At the DFT-PBE level, V_S⁰ (next to 3 Hg and 1 Mg) in ordered Mg₀.₅Hg₀.₅S (R3m, #160) (28-atom cell) shows a calculated maximum gap around the Fermi energy of 1.346 eV and a calculated HOMO-LUMO gap of 1.346 eV.
Experimentally, bulk AgAlS2 (chalcopyrite, I-42d) has a band gap of 3.13 eV. At the DFT-HSE06 level, the (110) surface plane of chalcopyrite AgAlS₂ (6.0 Å film) shows a calculated direct band gap of 2.844 eV.
According to DFT-PBE, ordered In₀.₂₅Ga₀.₇₅Sb₀.₂₅P₀.₇₅ (R3m, #160) (remark: doubtful: the gap is so narrow that the bands may be inverted) has a hole effective mass (harmonic mean over directions) of 0.264 m_e.
According to PBE+D3, BaCdSnH₂ (P3m1, #156) has a density of states within about 0.4 eV of the Fermi energy of 0.050 states/eV per atom.
According to MACE-MPA-0 (machine-learned potential), SrRu₂As₂ (I4/mmm, #139) has an atomic volume of 20.3 Å³/atom.
At the PBE+D3 level, the (0001) surface of beta-Ge3N4 (P63/m) (4.7 Å film) shows a VBM depth below vacuum of 6.10 eV.
According to DFT (LDA), ordered Hf₀.₅Ti₀.₅C (R3̄m, #166) (remark: doubtful: it includes the strain energy of another functional's geometry) has an enthalpy of formation of -1.00 eV atom⁻¹.
According to DFT-PBE, ordered HfGe₀.₅Si₀.₅O₄ (I4̄, #82) has an electron band mass of 1.22 m_e.